Simulation summary

| Compound | Symmetry | System | Method | Remark | Result | experimental value |
|---|---|---|---|---|---|---|
| LiTl₄F₅ | I4/m | - | DFT (r2SCAN) | - | enthalpy of formation -2.13 eV atom⁻¹ | - |
| CdIn₇ | Fm3̄m | - | DFT (r2SCAN) | - | modulus of rigidity (G) 4 GPa; elastic modulus 13 GPa | - |
| YTa₂N₄ | Cmcm | - | r²SCAN, from the Fermi surface | - | mean free-carrier plasma frequency ωpl 2.83 eV | - |
| Ca3Ir4Ge4 | I-43m | - | Ziman's formula (on r²SCAN's electron-phonon coupling, with PBEsol's spin-orbit correction) | - | temperature coefficient of the phonon-limited resistivity at room temperature (r2SCAN, with any spin-orbit correction) 0.355 % per K | - |
| Hg₂CdTe₃ | Cc | temperature: 600, bands: hse06, doping: 19 | Boltzmann transport in two models of scattering (r²SCAN's bands fitted to HSE06's, with spin-orbit coupling) | - | two-signed thermopower at 600 K -106 μV K⁻¹ | - |
| ordered Hg₀.₅Zn₀.₅S | R3m | - | phonons at Γ and the response to a field (r²SCAN) | - | AMSET input static dielectric constant ε0 14.0; effective polar optical phonon energy 25 meV | - |
| scheelite-type AgTcO4 | I41/a | - | ensemble Monte Carlo (on r²SCAN's valleys corrected by HSE06) | with couplings borrowed from higher states | electron drift velocity at 300 kV/cm 0.37 10⁷ cm/s | - |
| BiSbTe₃ | R3m | - | r²SCAN+rVV10 | - | r2SCAN phonon thermal conductivity in the a direction at room temperature from Boltzmann transport theory 1.84 W/m·K; κL along b at room temperature (r2SCAN, phonon BTE) 1.84 W/m·K; lattice thermal conductivity along the c axis at room temperature (BTE, r2SCAN) 0.62 W/m·K; phonon mean free path at 50% cumulative lattice thermal conductivity at room temperature (BTE, r2SCAN) 20.9 nm; directionally averaged lattice thermal conductivity κl at room temperature for a monoisotopic composition (Peierls–Boltzmann equation, r2SCAN) 1.44 W/m·K; four-phonon scattering fraction for heat-carrying modes at room temperature from the Boltzmann transport equation with r2SCAN 8.3 % | BiSbTe3 (R-3m): thermal conductivity 0.6 W/(m K) (single crystal, in the basal plane, 298 K, lattice part, p-type), thermal conductivity 1 W/(m K) (lattice part, p-type) |
| Cd₂ZrO₄ | C2/m | - | DFT (r2SCAN) | - | modulus of rigidity (G) 33 GPa; elastic modulus 89 GPa | - |
| Tb₂FeCo₂ | Cmce | - | DFT (r2SCAN) | 4f moments left out | magnetic moment per atom 0.00 Bohr magnetons per atom | - |
| CoGa₄ | R3̄m | - | DFT (r2SCAN) | - | modulus of rigidity (G) 45 GPa; elastic modulus 112 GPa | - |
| Ca₂FeAlO₅ | Ima2 | - | hybrid DFT (HSE06) | without scattering by spins | κph(300 K) along a from HSE06 Boltzmann transport calculations 2.05 W/m·K; lattice contribution to the thermal conductivity along b at room temperature (Boltzmann transport, HSE06 hybrid functional) 2.42 W/m·K; HSE06 κph(300 K) along the crystallographic c axis from the Peierls–Boltzmann equation 3.07 W/m·K; isotopically pure mean κL at room temperature (HSE06, BTE) 2.52 W/m·K; lattice thermal conductivity (LTC) along the highest-LTC direction, HSE06-BTE, 300 K 3.07 W/m·K | - |